Simulation summary

According to DD-PBE0, the chlorine-on-oxygen substitutional defect in InGaZnO4 (amorphous) (at an O site originally bonded to Zn at 1.97 Å, Ga at 2.01 Å, In at 2.11 Å, In at 2.54 Å, Fermi level at the conduction band minimum, against ½Cl2 and ½O2) (remark: a learned potential made the glass; not checked against measurements; one site in one model) has a defect formation energy E^f[X^q] for q = +1 of 1.96 eV.

At the rev-vdW-DF2 level, SiCl2SiCl3/MoSi2(110) (tetragonal phase, Mo/Si-terminated) (remark: this method missed its lab check) shows a formation energy relative to HCl(g), SiH4(g) and H2(g) of -6.29 eV.

At the rev-vdW-DF2 level, chain-C6 adsorbed on Ru(10-15) (chain-C6: a chain of bare carbon atoms) (remark: this method missed its lab check) shows a formation energy relative to CH4(g) and H2(g) of 7.69 eV.

According to rev-vdW-DF2, cyclo-C(CH2CH3)(O)CHCCHCH_ads at the Rh(211) surface (remark: this method missed its lab check) has a formation energy relative to CH4(g), H2O(g) and H2(g) of 6.23 eV.

According to DD-PBE0, substitutional F on the O site in amorphous Ga-Zn-O (Ga:Zn = 1:2) (at an O site originally bonded to Ga at 1.92 Å, Zn at 1.96 Å, Zn at 1.99 Å, Zn at 2.09 Å, Fermi level at the conduction band minimum, against ½F2 and ½O2) (remark: a learned potential made the glass; not checked against measurements; one site in one model; includes a lasting rearrangement of the glass) has a defect formation energy E^f[X^q] for q = +1 of -0.25 eV.

According to optB88-vdW//rev-vdW-DF2, ZrCp adsorbed on Si-terminated ZrSi2(021) (axes c < a < b) (remark: the same calculation in rev-vdW-DF2 missed its lab check) has a formation energy w.r.t. Zr(s) + CH4(g) + H2(g) of 2.73 eV.

At the optB88-vdW//rev-vdW-DF2 level, CH3CC on Si-terminated Mo3Si(110) (remark: the same calculation in rev-vdW-DF2 missed its lab check) shows a formation energy relative to CH4(g) and H2(g) of 3.34 eV.

At the HSE06 level, interstitial O near the interface of amorphous HfO2 on amorphous In3GaZn2O8 (0.9 Å into the amorphous HfO2 from interface 1, bonded to 2 Hf + 1 O at charge +1, bonded to 1 Hf + 1 In + 1 Zn at charge -2, Fermi level at the VBM of amorphous In3GaZn2O8, against O2 molecules) (remark: one site in one model; not checked against measurements) shows an E^f (q = +1) of -0.40 eV, an E^f (q = 0) of 0.71 eV, an E^f (q = -1) of 2.69 eV and an E^f (q = -2) of 3.90 eV.

At the optB88-vdW//rev-vdW-DF2 level, CoH(PF3) on Si-terminated CoSi2(111) (remark: the same calculation in rev-vdW-DF2 missed its lab check) shows an E_form using solid Co and HF, PH3 and H2 gases as references of -3.59 eV.

According to HISS, the nitrogen-on-oxygen substitutional defect in In2O3 (amorphous) (at an O site originally bonded to In at 2.06 Å, In at 2.13 Å, In at 2.21 Å, In at 2.44 Å, Fermi level at the conduction band minimum, against ½N2 and ½O2) (remark: a learned potential made the glass; not checked against measurements, and a related check on crystals missed; a single hole may be bound too weakly; one site in one model) has a defect formation energy E^f[X^q] for q = 0 of 5.05 eV.

According to r2SCAN+rVV10//rev-vdW-DF2, Co(C2H4)Cl adsorbed on Co(0001) (remark: the same calculation in rev-vdW-DF2 missed its lab check) has an E_form using solid Co and CH4, HCl and H2 gases as references of 0.55 eV.

At the DD-PBE0 level, the nitrogen-on-oxygen substitutional defect in amorphous indium-gallium-zinc oxide (In:Ga:Zn molar ratio of 1:2:1) (at an O site originally bonded to Ga at 1.84 Å, Ga at 1.93 Å, In at 2.10 Å, Zn at 2.30 Å, Fermi level at the conduction band minimum, against ½N2 and ½O2) (remark: a learned potential made the glass; not checked against measurements, and a related check on crystals missed; a single hole may be bound too weakly; one site in one model) shows a defect formation energy E^f[X^q] for q = 0 of 4.68 eV.

According to r²SCAN, F on O's site in amorphous Ga-Zn oxide (Ga:Zn = 5:1) (at an O site originally bonded to Ga at 1.83 Å, Ga at 1.84 Å, Ga at 1.92 Å, Fermi level at the conduction band minimum, against ½F2 and ½O2) (remark: a learned potential made the glass; not checked against measurements; one site in one model; the ion has left its site, so it's more like an interstitial near a neutral vacancy) has a defect formation energy E^f[X^q] for q = -1 of 0.80 eV.

At the r2SCAN+rVV10//rev-vdW-DF2 level, AlCpCl adsorbed on Al/Co-terminated CoAl(110) (remark: the same calculation in rev-vdW-DF2 missed its lab check; the slab's lower magnetic state isn't used) shows an E_form using solid Al and CH4, HCl and H2 gases as references of 2.10 eV.

According to HSE06, N on O's site in amorphous In-Ga-Zn oxide (In:Ga:Zn = 1:1:2) (at an O site originally bonded to Ga at 1.84 Å, Ga at 1.88 Å, Zn at 1.97 Å, Fermi level at the conduction band minimum, against ½N2 and ½O2) (remark: a learned potential made the glass; not checked against measurements, and a related check on crystals missed; a single hole may be bound too weakly; one site in one model) has a defect formation energy E^f[X^q] for q = 0 of 4.31 eV.

At the HSE06 (relaxed in HSE06) level, F interstitial in amorphous Ga2O3 (at a site where it rests at charge -1 as a fluoride ion, with F bonded to Ga at 1.95 Å, Ga at 1.98 Å, Fermi level at the conduction band minimum, against ½F2) (remark: a learned potential made the glass; not checked against measurements; one site in one model) shows a defect formation energy E^f[X^q] for q = -1 of -3.84 eV.

According to optB88-vdW//rev-vdW-DF2, TaBr on Si-terminated TaSi2(10-12) (remark: the same calculation in rev-vdW-DF2 missed its lab check) has a formation energy w.r.t. Ta(s) + HBr(g) + H2(g) of -1.77 eV.

According to RPBE//rev-vdW-DF2, COOH on Al-terminated Al3Ta(110) (remark: the same calculation in rev-vdW-DF2 missed its lab check) has a formation energy relative to H2O(g), CH4(g) and H2(g) of 1.79 eV.

At the HSE06 level, H_i near the a-Al2O3/a-InGaZnO4 interface (1.7 Å into the amorphous InGaZnO4 from interface 1, bonded to 1 O at charge +1, bonded to 1 Ga + 1 In at charge -1, Fermi level at the VBM of amorphous InGaZnO4, against H2 molecules) (remark: one site in one model; not checked against measurements) shows an E^f (q = +1) of -3.22 eV.

According to HSE06, interstitial fluorine in amorphous indium gallium zinc oxide (In:Ga:Zn = 10:1:1) (at a site where it rests at charge -1 as a fluoride ion, with F bonded to Zn at 2.10 Å, In at 2.17 Å, In at 2.35 Å, Fermi level at the conduction band minimum, against ½F2) (remark: a learned potential made the glass; not checked against measurements; one site in one model) has a defect formation energy E^f[X^q] for q = -1 of -2.78 eV.

At the r²SCAN level, one added water molecule (whole or as two hydroxyls) in amorphous In-Ga-Zn oxide (In:Ga:Zn = 3:1:2) (mean over sites beside voids, Fermi level at the conduction band minimum, against water vapour) (remark: a learned potential made the glass; not checked against measurements, and a related check on crystals missed; without dispersion) shows a formation energy (charge 0, as two hydroxyls) of -1.25 eV and a formation energy (charge 0, as a whole molecule) of -0.62 eV.

According to r2SCAN+rVV10//rev-vdW-DF2, Mo(C2H5)F4 adsorbed on the Mo(110) surface (remark: the same calculation in rev-vdW-DF2 missed its lab check; some starts fell apart, so it may be short-lived) has an E_form using solid Mo and CH4, HF and H2 gases as references of -3.28 eV.

According to DD-PBE0, self-trapped holes (a peroxide at charge +2) in amorphous In-Ga-Zn oxide (In:Ga:Zn = 1:3:6) (on atoms within a few Å of an O site at the top of the valence band, originally bonded to Zn at 1.96 Å, Zn at 1.96 Å, Zn at 2.02 Å, Zn at 2.04 Å, Fermi level at the conduction band minimum, against the perfect film) (remark: a learned potential made the glass; not checked against measurements, and a related check on crystals missed; a single hole may be bound too weakly; one site in one model; a lower form of another sort isn't counted) has a defect formation energy E^f[X^q] for q = +1 of 2.66 eV.

At the DD-PBE0 level, interstitial oxygen in amorphous indium gallium zinc oxide (In:Ga:Zn = 5:1:6) (mean over sites, Fermi level at the conduction band minimum, against ½O2) (remark: a learned potential made the glass; not checked against measurements, and a related check on crystals missed) shows a defect formation energy E^f[X^q] for q = 0 of 0.79 eV and a defect formation energy E^f[X^q] for q = -2 of -1.24 eV.